| Compound | Symmetry | Case | Functional | Remark | Result |
|---|---|---|---|---|---|
| CoNiAs(1 1 0) slab | F-43m | film 7.6 angstroms in thickness | r2SCAN+rVV10 | - | specific surface energy 1.80 J/m2 |
| ZrSeTe | C2/m | sheet, 1 layer | r2SCAN+D3(BJ) | - | energy of cleavage 0.34 J/m2 |
| In5NAsP2Sb | Pm | - | optB88-vdW | - | density of states N(E) averaged over approximately E_F ± 0.4 eV 0.092 states/eV per atom |
| PdAu4Ag4 | I4/mmm | (001) surface, 4.0 Å film | r2SCAN | - | specific surface energy 1.19 J/m2 |
| Sc3ZnAl3Ge2 | P-62m | (10-10) surface, 17.6 Å film | HISS | - | vacuum work function 3.32 eV |
| K5AuCl4(1 1 0) slab | C2/m | film 12.6 angstroms in thickness | PBEsol | - | computed E_gap 3.52 eV |
| Al7P3As3Sb | Imm2 | neutral point defect V_As (site 3 of 3), 28-atom simulation cell | mTASK | doubtful: the moment doesn't fit the electron count, so bands are partly filled on this k-mesh | M_tot per cell 0.625 μ_B; largest atomic spin magnetic moment 0.068 μ_B |
| CaAg2TeSe4 | Imma | neutral point defect V_Ag (site 1 of 2), 32-atom host supercell, chemical potentials taken from the elemental phases | SevenNet-l3i5 (machine-learned potential) | - | formation energy E_f 0.55 eV |
| VPt4SSe9 | P3m1 | neutral point defect Pt_Se (site 9 of 9), 45-atom host supercell, chemical potentials taken from the elemental phases | r2SCAN+D3(BJ)-ATM | doubtful: it includes the strain energy of another functional's geometry | formation energy E_f 0.94 eV |
| HfTa2Nb2 | - | (0001) film, about 10 Å thick (on the ordered crystal's own axes), with V for the outermost Ta | PBEsol | - | nearest-neighbor distance averaged over all atoms 2.632 Å; vertical distance between the top and bottom atoms 7.555 Å; separation between a replacement atom and the closest atom in the rest of the thin film 2.439 Å |
| η2-AlCu | C2/m | point defect In_Cu (site 3 of 3), 1 out of 15 | r2SCAN+SOC | - | density of states N(E) averaged over approximately E_F ± 0.4 eV 0.219 states/eV per atom |
| MgCd2ZnTe4 | R3m | point defect Sb_Te (next to 1 Cd and 3 Zn), 1 out of 16 | HSE06 | doubtful: it includes the strain energy of another functional's geometry | substitutional energy 1.99 eV |